Calculated properties

formula; space group; system; theory; remark; ionization potential [eV]
GaAlSeS; P-3m1; sheet, 2 layers; DFT (r2SCAN); -; 6.46
TiNbO4 (1 0 0) surface; No. 51; 3.9 Å thick film; hybrid DFT (HSE06); -; 3.97
Ge2Sb2SeTe4 (0 1 0) surface; No. 8; 8.9 Å thick film; DFT-LDA; -; 4.82
Hf3S2Se3Te; Cm; sheet, 2 layers; HSE06+D3; -; 5.51
BaAgSF (1 0 0) surface; No. 129; 8.4 Å thick film; AM05; -; 3.79
Rb2OsO4 (1 0 1) surface; No. 121; 5.1 Å thick film; MS1; -; 3.38
Mo3S2Se4; -; substitutional arsenic on the sulfur site (As_S) (site 2 of 2) in a sheet, 16.7% As-doped; hybrid DFT (HSE06); doubtful; 5.66
In3Al2N3P2; Cm; (010) surface, 3.6 Å film; HSEsol; -; 6.13
MgCdHg3S5 (11-20) surface; No. 160; 6.2 Å thick film; DFT (r2SCAN); -; 5.94
hafnium germanate (HfGeO4); No. 113; (1 0 0) surface plane, 11.6 Å thick film; DFT-LDA; -; 7.61
In2S2Se; No. 166; sheet, 1-layer slab; rVV10; -; 6.59
Cd2HgTe3 (1 0 0) surface; No. 31; 9.2 Å thick film; DFT (r2SCAN); -; 5.41